{"formula": "Al1 Ga1 P1 Sb1", "sg": "Pmm2", "case": "-3.6% uniaxial strain parallel to [010]", "xc": "PBEsol", "unit-cell parameter a [Å]": 4.096, "unit-cell parameter b [Å]": 3.946, "unit-cell edge length c [Å]": 5.896, "theoretical density [g cm⁻³]": 4.346, "⟨dNN⟩ [Å]": 2.441, "smallest first-neighbour distance of antimony [Å]": 2.575}
{"formula": "B2 RhAl", "xc": "PBEsol", "unit-cell parameter a [Å]": 2.973, "theoretical density [g cm⁻³]": 8.211, "⟨dNN⟩ [Å]": 2.574, "experiment": "a = 2.981 Å (B2), density 8.1 g/cm³ (X-ray)"}